Computed values

Crystal & Symmetry & Case & Theory & Remark & Result & expt. \\
\hline
In5AlP6 & C2, #5 & substitutional Ge impurity at the P site (site 3 of 3), 1 out of 18 & DFT-HSE06 & - & computed max. energy gap near EF 1.455 eV; computed HOMO-LUMO energy gap ΔEHL 0.000 eV & - \\
Au2CuSn & R3m, #160 & - & DFT-r2SCAN & - & DOS near EF (about ±0.4 eV) 0.330 states/eV per atom & - \\
Ru2PtAl3 & P4/mmm & (101) surface, 5.7 Å film & DFT-r2SCAN & - & E_surf 2.58 J m-2 & - \\
PtS & P4_2/m, #84 & substitutional Ga impurity at the Pt site (site 3 of 3), 1 out of 16 & DFT-r2SCAN & - & computed max. energy gap near EF 0.402 eV; computed HOMO-LUMO energy gap ΔEHL 0.000 eV & undoped PtS (P42/mmc): band gap 0.64 eV (thermal gap) \\
CaZnSn & F-43m, #216 & - & optB88-vdW & doubtful: it includes the strain energy of another functional's geometry & E_form -0.48 eV atom⁻¹ & - \\
MgNiO3(1 0 0) surface & Pnma, #62 & 7.7 Å thick layer & HSEsol & - & computed lowest direct bandgap 1.110 eV & - \\
GaAlNP(1 1 0) surface & Pmc2_1, #26 & 12.1 Å thick layer & r²SCAN+D3(BJ)-ATM & - & E_surf 0.92 J m-2 & - \\
Sr2CdPAs & Cmc2_1, #36 & - & DFT-PBEsol & - & me* 0.13 m_e & - \\
Hf5PtZn4(1 0 1) surface & P4/mmm, #123 & 12.9 Å thick layer & SOGGA & - & E_vac − EF 4.05 eV & - \\
La4CuZn & P4/mmm, #123 & neutral Cu on the Zn site, 24-atom cell, chemical potentials of the pure elements & DFT-PBEsol & - & energy of formation 0.42 eV & - \\
ZrNbO4(1 1 0) surface & I4_1md, #109 & 4.8 Å thick layer & DFT-r2SCAN & - & DOS near EF (about ±0.2 eV) 0.215 states/eV per atom & - \\
ScZrZn3 & - & (010) film, about 13 Å thick (on the ordered crystal's own axes), with Lu for the outermost Sc & DFT-PBEsol & - & avg. NN distance rNN 2.635 Å; vertical height h between the lowest and highest atoms 10.90 Å; first-neighbor distance from a substitutional site to the film's host atoms 2.871 Å & - \\
Hf3Au2CuAl3 & P31m, #157 & neutral Al on the Hf site, supercell of 27 atoms & r²SCAN+SOC & - & DOS near EF (about ±0.4 eV) 0.385 states/eV per atom & - \\
CsCl-type ScCo & - & substitutional Ir impurity at the Co site, 1 out of 16 & r²SCAN+rVV10 & doubtful: the moment doesn't fit the electron count, so bands are partly filled on this k-mesh & M_tot per cell 4.45 μB; largest local magnetic moment (spin contribution) 1.068 μB & - \\
cubic perovskite TlMnCl3 & Pm-3m, #221 & - & r²SCAN+rVV10 & - & largest local magnetic moment (spin contribution) 4.461 μB & TlMnCl3 (phase not stated): ordered moment 4.7 μB (for Mn, 4.2 K, neutron diffraction) \\
BaZnSn2 & Cmcm, #63 & - & DFT-PBEsol & - & DOS near EF (about ±0.2 eV) 0.294 states/eV per atom & - \\
Ag3CuAl2 & P4mm & (110) surface, 4.3 Å film & GAM & - & E_vac − EF 4.12 eV & - \\
AgNCO & Cmcm & Cr substituting for Ag, 25% Cr & LDA+U & doubtful: the moment doesn't fit the electron count, so bands are partly filled on this k-mesh & M_tot per cell 4.05 μB; largest local magnetic moment (spin contribution) 3.805 μB & - \\
CsVS2(0 0 1) surface & C2/c, #15 & 10.3 Å thick layer & DFT-r2SCAN & - & E_surf 0.54 J m-2 & - \\
Cd2HgTe3 & - & (100)-cut slab, ~14 Å thick ({11-20} of the parent hexagonal lattice), outermost Te replaced by S & DFT-r2SCAN & - & E_vac − E_VBM 5.63 eV & - \\
LaAlWO6 & P312, #149 & - & DFT-HSE06 & - & E_form -2.90 eV atom⁻¹ & - \\
Y5AuCu4 & P4/mmm, #123 & - & MACE-MPA-0 (machine-learned potential) & - & average volume per atom 21.8 Å^3/atom & - \\
PdCu8 & - & (100)-cut slab, ~12 Å slab cut parallel to {110} of the cubic parent structure, with Zn occupying the outermost Cu sites & DFT-HSE06 & - & E_vac − EF 3.90 eV & - \\
MoNiB2 & P2_1/m, #11 & - & r²SCAN+rVV10 & - & average volume per atom 9.1 Å^3/atom & - \\
La3Au2Si4 & C2/m & (001) surface, 8.3 Å film & HSE12 & doubtful: it includes the strain energy of another functional's geometry & E_surf 1.20 J m-2 & - \\
HfTi2VSi8 & P1, #1 & neutral vanadium on the Si site (next to 2 Hf, 2 Si, 2 Ti and 2 V), 36-atom cell, chemical potentials of the pure elements & GAM & doubtful: it includes the strain energy of another functional's geometry & energy of formation 1.41 eV & - \\
Tl2Cu2SnSe4 & Fmm2, #42 & - & DFT-HSE06 & - & unit cell dimension a 11.21 Å; b 11.94 Å; unit-cell edge length c 6.831 Å; volumetric mass density 7.050 g cm⁻³; avg. NN distance rNN 2.685 Å; separation of the closest pair of atoms 2.429 Å & - \\
CuBiSeTe & R-3m, #166 & - & r²SCAN+D3(BJ) & - & me* 0.12 m_e & - \\
Ca3Ir4Ge4 & I-43m & neutral Ca vacancy, 33-atom cell, from the pure elements & DFT-PBEsol & - & energy of formation 2.70 eV & - \\
Pt2PdB(1 0 0) surface & Cmcm, #63 & 5.1 Å thick layer & HSE12s & - & computed VBM–CBM gap 0.00 eV & - \\
Sc4Au2CuGa(11-20) surface & R-3m, #166 & 11.7 Å thick layer & HSE12s & - & DOS near EF (about ±0.2 eV) 0.612 states/eV per atom & - \\
Zn2PbGeAs4 & C2, #5 & - & DFT-HSE06 & - & computed VBM–CBM gap 0.42 eV & - \\